Calculations on the reaction O-SnBr3* + H2O → O-SnBr2(OH)* + HBr (co-reactant's ligand exchange; following O-H* + SnBr4 → O-SnBr3* + HBr; the grafted Sn is bonded to one O of the surface) on (101)-oriented alpha-cristobalite SiO₂ with a silanol number of 4.9 OH/nm2 (all single silanols) (calculated in a cell of 1.63 square nanometers) with transition-state theory on r2SCAN+rVV10 (remark: this method missed its lab check on barriers; the products lie above the transition state) yield a log10 of the rate of crossing the barrier in s⁻¹ (from the gas at 1 Torr, per free site, 200 °C) of 0.0, a log10 of the rate of crossing the barrier in s⁻¹ (from the gas at 1 Torr, per free site, 300 °C) of 0.1, a log10 of the rate of crossing the barrier in s⁻¹ (from the gas at 1 Torr, per free site, 400 °C) of 0.1, a log10 of the rate constant of crossing the barrier in s⁻¹ (from the adsorbed state, 100 °C) of -1.4, a log10 of the rate constant of crossing the barrier in s⁻¹ (from the adsorbed state, 200 °C) of 1.4 and a log10 of the rate constant of crossing the barrier in s⁻¹ (from the adsorbed state, 300 °C) of 3.2.
Calculations on the etch step (*N)SiF3 + HCl(g) → *NH + SiClF3(g) (HCl breaking the last Si-N back bond; once the site has reacted with 2 HF) on β-Si3N4(0001) with 6.0 F and 6.0 NH per nm² (1.50 nm² cell) with transition-state theory on HSE06-D3(BJ)//r2SCAN+rVV10 with a CCSD(T) cluster correction (remark: r2SCAN+rVV10 missed its lab check on barriers) yield a log10 of the rate of crossing the barrier in s⁻¹ (from the gas at 1 Torr, per free site, 25 °C) of -20.5, a log10 of the rate of crossing the barrier in s⁻¹ (from the gas at 1 Torr, per free site, 250 °C) of -10.7, a log10 of the rate of crossing the barrier in s⁻¹ (from the gas at 1 Torr, per free site, 600 °C) of -5.5, a log10 of the rate constant of crossing the barrier in s⁻¹ (from the adsorbed state, 25 °C) of -15.7, a log10 of the rate constant of crossing the barrier in s⁻¹ (from the adsorbed state, 250 °C) of -4.3 and a log10 of the rate constant of crossing the barrier in s⁻¹ (from the adsorbed state, 600 °C) of 1.7.